Computed values

[r²SCAN ΔSCF on r²SCAN+rVV10 geometries] β-Si3N4(0001) surface with 6.0 OH and 6.0 NH groups per nm², F atom (bonded to W; accepting 2 H bonds from O) of intact adsorbed WF6, coverage = 0.67/nm2 (remark: not checked against measurements; the surface is metastable, as it has a lower form; a bond of the surface opens): core-level F 1s binding-energy shift (relative to F bonded to W in gaseous WF6) = -3.08 eV, initial-state part of the F 1s shift (relative to F bonded to W in gaseous WF6) = -1.98 eV, final-state (screening) part of the F 1s shift (relative to F bonded to W in gaseous WF6) = -1.10 eV
[HSE06-D3(BJ)//r²SCAN+rVV10] NH2/OH/NH-terminated a-Si2N2O (1.7, 3.4 and 3.4 groups/nm², respectively), etch step (*NH)(*O)SiF2 + HCl(g) → (*NH)SiClF2 + *OH (HCl breaking the Si-O back bond; once the site has reacted with 1 HF), reacting Si with initial Si–F 1.58, 1.60 Å, Si–O 1.62 Å and Si–N 1.68 Å, 1.62 Å bond cleaved, 1.18 nm² supercell (remark: one patch of a glass that a learned potential made; one site of one small amorphous model; the surface is metastable, as it has a lower form): calculated gap of the thin slab with its surface states (before the step) = 5.13 eV, highest occupied level of the slab (before the step, relative to vacuum) = -6.18 eV, lowest unoccupied level of the slab (before the step, relative to vacuum) = -1.05 eV
[DD-r²SCAN] rutile TiO2, technetium substituting for titanium (TcTi), spin magnetic moments of 1 and 2 μB in charge states +2 and +1, respectively (remark: depends on the cell's size; the host also self-traps holes; such barriers missed their lab check, and real ones can be far lower): classical capture barrier from the configuration-coordinate curves (hole capture at charge +1) = 0.10 eV, Marcus capture barrier (hole capture at charge +1) = 0.07 eV
[PBEsol on HSE06 geometries] polar orthorhombic HfO2 (space group Pca21), lanthanum–magnesium complex (LaHf–MgHf), charge 0, spin 1/2, about C1 symmetry, nucleus: Hf with 7 O at 2.03 to 2.26 Å, 2.11 Å from the atom with the most spin (remark: the electron may be partly the host's own; the isotropic part lacks core polarization): isotropic ¹⁷⁷Hf hyperfine coupling a = -15.7 MHz, axial ¹⁷⁷Hf hyperfine coupling b (A∥ = a + 2b) = -0.53 MHz
[HSE06 on r²SCAN+rVV10 geometries] tetragonal (P42/nmc) Hf0.75Zr0.25O2 with Ca on 3.12% of the cation sites and compensating vacancies on 1.56% of the O sites, stress-free, one quasi-random Hf23Zr8CaO63 cell (remark: the same calculation in r2SCAN+rVV10 missed its lab check): energy relative to the polar Pca21 phase = 45.1 meV per formula unit
[rev-vdW-DF2 on r²SCAN+rVV10 geometries] amorphous MgSiO3, one Kr atom, at one cell's bottleneck, in a ring of 3 Mg, 3 Si and 6 O atoms, centred 1.19 Å from the nearest atom of the undisturbed glass, closest contact Kr to Mg 2.59 Å (remark: not checked against measurements; a learned potential made the glass; bonds of the glass change; a lower path may be missing): barrier to permeation (highest point of the easiest path through the glass, relative to the free gas) = 4.32 eV, barrier to diffusion (highest point of the easiest path through the glass, relative to the lowest site) = 3.85 eV
[HISS] zincblende Si0.5Ge0.5 (space group F-43m), zinc substituting for silicon (ZnSi), ordered alloy, total magnetic moment 1 μB for q = -1 and 0 μB for q = -2 (remark: such barriers missed their lab check, and real ones can be far lower): classical capture barrier from the configuration-coordinate curves (electron capture at charge -1) = 0.36 eV
[PBE0-D3(BJ)//ωB97X-D3(BJ)] gas-phase dissociative electron attachment e⁻ + NbCl4(NEtMe) → NbCl4 + NEtMe⁻ (remark: not checked against measurements): thermochemical threshold energy at 0 K = 1.93 eV
[r²SCAN+rVV10//rev-vdW-DF2] SiCl2F2* → SiClF2* + Cl* elementary reaction on Si-terminated ZrSi2 ((021) facet, axes c < a < b) (remark: the same calculation in rev-vdW-DF2 missed its lab check; DFT didn't follow the whole path): activation barrier from the adsorbed reactant = 0.33 eV, energy of the transition state relative to the gas-phase reactant = 0.01 eV
[r2SCAN] WC (space group P-6m2), WC structure, under uniaxial compressive stress along [10-10]: transverse strain (perpendicular to the load and to [-12-10], at 12% compressive strain) = 0.9 %, transverse strain (perpendicular to the load and to [-12-10], at 14% compressive strain) = 0.8 %
[HSE06 on r²SCAN geometries] Si (space group Fd-3m), Au on Si's site at the perfect screw dislocation, Burgers vector 1/2⟨110⟩, line along ⟨110⟩, core structure: glide set, reconstructed with a double period, one defect per 15.4 Å of line (remark: the same calculation in r2SCAN missed its lab check): binding energy to the dislocation (positive if they attract, charge 0) = 1.69 eV, binding energy to the dislocation (positive if they attract, charge +1) = 1.81 eV, binding energy to the dislocation (positive if they attract, charge -1) = 1.72 eV
[rev-vdW-DF2] reaction Si2Cl6* → 2 SiCl3* on Si-terminated PtSi(011) (axes b < a < c) precovered with 17.7 Pt per nm², surface cell area 1.58 nm² (remark: this method missed its lab check on clean surfaces' barriers; a lower path, on which other bonds change too, may exist; only an estimate, as no saddle converged): activation barrier from the adsorbed reactant = 0.56 eV, energy of the transition state relative to the gas-phase reactant = -0.21 eV
[r²SCAN+rVV10//rev-vdW-DF2] CHC(ads) → CH(ads) + C(ads) on Rh(100) (remark: not checked against measurements): reaction energy (each species adsorbed separately) = -0.97 eV
[harmonic transition-state theory on RPBE//rev-vdW-DF2] reaction Al(hfac)(CH3)* → Al(CH3)* + hfac* on Al/Cu-terminated θ-CuAl2(101), hfac: hexafluoroacetylacetonate (remark: the surface itself rearranges; the saddle has no imaginary mode on a rigid slab): log10 of the backward rate constant in s⁻¹ (300 °C, per site at unit coverages) = 12.0
[r²SCAN+rVV10] amorphous phase of GeS2, reaction S-S + CH3OH → S-OCH3 + H-S of one molecule with one S-S bond, at one 2.06 Å bond picked for a low transition state, with the attacked S bonded to 1 S and 1 Ge, and the leaving S to 1 S and 1 Ge at an angle of 100° to the bond, at the transition state (remark: a learned potential made the glass; other bonds change too; the highest of 2 saddles; a higher saddle may lie on the way): imaginary wavenumber with the rest of the glass held still = 653 cm-1, distance from the attacked S to the leaving S = 2.09 Å, distance from the attacked S to the molecule's O = 2.78 Å, distance from the molecule's O to the transferred H = 1.49 Å, distance from the leaving S to the transferred H = 1.49 Å
[HSE06] Si on C's site near the interface of SiO2 on 4H-SiC(11-20), 0.5 Å into the 4H-SiC from interface 1, at a site bonded to 4 Si (remark: one site in one model; a metastable level; includes a wider rearrangement of the stack; involves a charge that breaks a bond of the interface's own; this method missed its lab check): transition level above valence band of 4H-SiC (+2/+1) = 0.88 eV, transition level below conduction band of 4H-SiC (+2/+1) = 2.25 eV, transition level above valence band of amorphous SiO2 (+2/+1) = 3.29 eV, transition level below conduction band of amorphous SiO2 (+2/+1) = 4.18 eV, transition level above valence band of 4H-SiC (+1/0) = 0.82 eV, transition level below conduction band of 4H-SiC (+1/0) = 2.31 eV
[r2SCAN] Mn substitution for Ti at the (101) TB of C54 TiSi2, solute coverage of one atom per 0.80 nm², a < b < c setting (remark: not checked against measurements): segregation energy from a substitutional site in bulk TiSi2 (negative if bound) (most stable site) = -0.06 eV
[r²SCAN+rVV10//rev-vdW-DF2] Si3H8* → SiH3SiH2* + SiH3* on silicon-terminated tetragonal WSi2(112) with 4.0 preadsorbed N(CH3)2/nm², surface cell area 1.24 nm² (remark: the same calculation in rev-vdW-DF2 missed its lab check on clean surfaces' barriers): activation barrier from the adsorbed reactant = 1.65 eV, reverse activation barrier from the separately adsorbed products = 2.39 eV, energy of the transition state relative to the gas-phase reactant = 1.20 eV, energy of the transition state less that on the clean surface, both relative to the gas = 1.29 eV
[r2SCAN] amorphous In-Zn oxide (In:Zn = 5:1), O atom (bonded to 3 In; 1.73 Å from the defect) at an O vacancy holding two H (charge +2; as one H on metal and a hydroxyl; the missing O was bonded to 3 In; nearest metals In at 1.9 Å, In at 2.2 Å, In at 2.7 Å, In at 3.1 Å and In at 3.3 Å) (remark: such values missed their lab check; a learned potential made the glass): quadrupole coupling C_Q of ¹⁷O = 3.41 MHz, field-gradient asymmetry η = 0.44
[r²SCAN-D4//ωB97X-D3(BJ)] ZrCl2(NiPr2) + Cl⁻ channel of DEA to gaseous ZrCl3(NiPr2) (remark: not checked against measurements): thermochemical threshold energy at 0 K = 1.54 eV
[PBEsol on HSE06 geometries] hexagonal La2O3 (space group P-3m1), yttrium–yttrium complex (YLa–YLa), charge -1, spin 1/2, about C1 symmetry, nucleus: La with 7 O at 2.31 to 2.74 Å, 3.97 Å from the atom with the most spin (remark: the defect's images may have set the spin's place; the isotropic part lacks core polarization): isotropic ¹³⁹La hyperfine coupling a = 14.1 MHz, axial ¹³⁹La hyperfine coupling b (A∥ = a + 2b) = 0.36 MHz
[rev-vdW-DF2] dissociation of adsorbed CH3CH(CH3)OH to adsorbed CH3CH(CH3)O and H on Mo(110) with 2.3 preadsorbed acetylacetonate ligands per nm², 1.75 nm² cell, acac: acetylacetonate (remark: this method missed its lab check on clean surfaces' barriers; the layer has a lower arrangement that the search missed; any barrier to entering the layer is left out): energy of the transition state relative to the gas-phase reactant = -0.42 eV
[rev-vdW-DF2] bilayer of GaSe-type GaInS2 (S-Ga-In-S from the bottom) midway between AbbA BaaB and AbbA CbbC stacking, sites labeled bottom to top, uppercase for anions and lowercase for cations (remark: not checked against measurements): energy relative to AbbA BaaB stacking = 14.37 meV per unit cell, interlayer spacing between the facing atomic planes = 3.154 Å, electrostatic potential step (vacuum above minus below) = -633.5 mV
[HSE06] Ga vacancy near the SiO2 interface on both polar faces of Al0.25Ga0.75N, 1.2 Å into Al0.25Ga0.75N from interface 2, N-face Al0.25Ga0.75N (000-1) / SiO2, 4-fold N coordination (remark: one site in one model; the defect moves or rebonds away from this site; includes a wider rearrangement of the stack; not converged with the cell's size; this method missed its lab check; includes rebonding): mass-weighted displacement ΔQ between the charge states (+1/-2) = 23.6 amu^½ Å